{"formula": "Heusler Co2FeGe", "xc": "r²SCAN, with independent particles", "k (film, λ = 193 nm)": 2.04, "optical constant n of the film at a wavelength of 193 nm": 2.20}
{"formula": "tetragonal LiLuF4", "xc": "r²SCAN0", "remark": "without LO-TO splitting", "highest phonon wavenumber at q = 0 (without LO–TO splitting) [cm^-1]": 495}
{"formula": "NbP", "sg": "I4_1md", "xc": "r2SCAN", "formation energy from the elements [eV per atom]": -1.1}
{"formula": "Cu4Mo5O17", "sg": "P-1", "xc": "Boltzmann equation in r²SCAN+U", "off-diagonal share of the phonon thermal conductivity at 300 K in an r2SCAN+U BTE calculation [%]": 40.90, "lattice thermal conductivity anisotropy κ_max/κ_min at 300 K (r2SCAN+U, BTE)": 1.38, "smallest principal value of the lattice thermal conductivity tensor at 300 K from the Boltzmann transport equation with r²SCAN+U [W/(m K)]": 0.97, "r2SCAN+U BTE mode-averaged phonon linewidth normalized by frequency at 300 K [%]": 5.45, "average κ_lat (r2SCAN+U, 300 K, grain size 20 nm) [W/(m K)]": 0.798}
{"formula": "Ba2ZnWO6", "sg": "Fm-3m", "xc": "r2SCAN", "lattice contribution to the thermal conductivity along a at 300 K (Boltzmann transport, r2SCAN functional) [W/(m K)]": 4.53, "κph(300 K) parallel to b from the Peierls–Boltzmann equation at the r²SCAN level [W/(m K)]": 4.53, "κL along c at 300 K (r2SCAN-BTE) [W/(m K)]": 4.53, "r2SCAN BTE mean free path Λ50 at 50% thermal conductivity accumulation at 300 K [nm]": 10.7, "isotropic average of the lattice thermal conductivity tensor at 300 K without isotopic disorder (phonon Boltzmann equation, r2SCAN meta-GGA) [W/(m K)]": 4.56, "four-phonon scattering rate of heat-carrying phonons normalized to their total rate at 300 K (Boltzmann equation, r2SCAN functional) [%]": 11.6}
{"formula": "BiTa2O6F", "sg": "Imma", "xc": "HSE06 with spin-orbit coupling where it matters, at 300 K", "HSE06 electron DOS mass [m_0]": 0.79}
{"formula": "EuGe2-type CaSi2", "xc": "anisotropic Eliashberg theory in r²SCAN", "anisotropic Eliashberg Tc with the r2SCAN functional (incl. SOC correction, if any) [K]": 0.0}
{"formula": "Zr2S", "sg": "Pnnm", "case": "(100) surface", "xc": "r2SCAN", "WF [eV]": 4.0}
{"formula": "Sr2Ir2Ge", "sg": "Immm", "xc": "r2SCAN", "bulk modulus B [GPa]": 89}
{"formula": "SrInAs", "sg": "Pnma", "xc": "r²SCAN+rVV10", "volumetric mass density [g/cc]": 5.31, "E_hull (compound itself excluded from the hull) [meV per atom]": 13, "E_coh per atom [eV per atom]": 3.50, "density of states at the Fermi energy [per eV per atom]": 0.14}
{"formula": "ordered ZnSiSb0.5P1.5", "sg": "C2", "xc": "phonons at Γ and the response to a field (r²SCAN)", "static relative permittivity supplied to AMSET": 12.5, "polar phonon effective energy ħω_eff [meV]": 43}
{"formula": "CsGaS3", "sg": "P21/c", "xc": "r2SCAN", "volumetric mass density [g/cc]": 3.32, "E_hull (compound itself excluded from the hull) [meV per atom]": 7, "E_coh per atom [eV per atom]": 3.48}
{"formula": "chalcopyrite CuBSe2", "sg": "I-42d", "xc": "AMSET without the carriers' screening of phonons (r²SCAN's bands fitted to HSE06's, with spin-orbit coupling)", "Fröhlich scattering fraction for holes in the impurity-free crystal at 600 K [%]": 95, "p-type power factor anisotropy at 600 K (AMSET, best-axis peak over worst-axis value at the same doping)": 1.3, "maximum p-type power factor along the best axis at 600 K from AMSET [μW/(cm K²)]": 26.9, "hole conductivity σp from AMSET (10¹⁹ holes/cm³, 600 K) [S/cm]": 78, "AMSET carrier mobility at a p-type doping level of 10¹⁹ cm⁻³ and T = 600 K [cm² V⁻¹ s⁻¹]": 48}
{"formula": "LiBC", "sg": "P6_3/mmc", "xc": "r2SCAN", "shear modulus μ [GPa]": 140, "Young's modulus E [GPa]": 324}
{"formula": "Ni2In-type Co2Ge", "xc": "r²SCAN, for the best-conducting or the mean polarisation", "remark": "above a zero of ε1 at 0.63 eV that is too damped to count", "first plasmon energy Ep (best-conducting or mean polarisation) [eV]": 20.73}
{"formula": "SrGaP", "sg": "Cmcm", "case": "temperature: 300, grain: 20", "xc": "HSE06", "4ph share of the total scattering rate of heat-carrying phonons at 300 K (HSE06 phonon BTE) [%]": 4.2, "HSE06 BTE mean free path Λ50 at 50% thermal conductivity accumulation at 300 K [nm]": 45.2}
{"formula": "YCu6In6", "sg": "Immm", "xc": "r2SCAN", "bulk modulus B [GPa]": 98}
{"formula": "SbTe", "sg": "Fm-3m", "xc": "r²SCAN+rVV10", "theoretical VBM–CBM gap [eV]": 0.0}
{"formula": "Ca3Zr2O7", "sg": "Cmcm", "xc": "r2SCAN", "volume [Å³ per atom]": 14}
{"formula": "Fe8Si", "sg": "I4/mmm", "xc": "r²SCAN, with independent particles", "k (film, λ = 193 nm)": 1.60, "optical constant n of the film at a wavelength of 193 nm": 1.42, "thickness giving an optical density (OD) of 3 at a wavelength of 193 nm [nm]": 68}
{"formula": "Zr5Al2C3", "sg": "R-3m", "xc": "r²SCAN with the coupling to phonons", "electronic specific heat coefficient γ calculated with r2SCAN [mJ/(mol K²)]": 8.55}
{"formula": "La2MgTiO6", "sg": "P21/c", "xc": "strained cells' levels (r²SCAN, without spin-orbit coupling)", "hole deformation potential [eV]": 2.0}
{"formula": "CaAl2As2O7", "sg": "R32", "xc": "HSE06", "formation energy from the elements [eV per atom]": -2.4}
{"formula": "WRh3", "sg": "P6_3/mmc", "case": "(0001) surface", "xc": "r2SCAN", "WF [eV]": 5.3}
{"formula": "SrGe(BO3)2", "sg": "R-3", "xc": "HSE06", "maximum directional lattice thermal conductivity κ_lat at T = 300 K (BTE with HSE06 force constants) [W/(m K)]": 11.09}
{"formula": "CaMg4Ag2", "sg": "P4_2/mnm", "xc": "r2SCAN", "net spin moment [μ_B/atom]": 0.0}
{"formula": "Nb2Se", "sg": "C2/m", "xc": "PBEsol", "volumetric mass density [g/cc]": 8.07, "E_hull (compound itself excluded from the hull) [meV per atom]": -4, "density of states at the Fermi energy [per eV per atom]": 0.54}
{"formula": "Bi3SbSe6", "sg": "P2_1/m", "xc": "r²SCAN+rVV10", "formation energy from the elements [eV per atom]": -0.4}
{"formula": "MnCo5Ga2", "sg": "P4/mmm", "xc": "Meep, on r²SCAN", "wire-grid PER at 193 nm [dB]": 22.4, "transmittance of the wire-grid polariser at a wavelength of 193 nm [%]": 28}
{"formula": "Ra2PrInSe5", "sg": "Cmc2_1", "xc": "r²SCAN+rVV10", "volumetric mass density [g/cc]": 6.32, "E_hull (compound itself excluded from the hull) [meV per atom]": -7}
{"formula": "Sc3NiSn2", "sg": "Pnma", "xc": "r²SCAN+rVV10", "remark": "the magnetic order is undecided", "net spin moment [μ_B/atom]": 0.1}
{"formula": "ScZr4N4", "sg": "C2/m", "xc": "r2SCAN", "formation energy from the elements [eV per atom]": -1.8}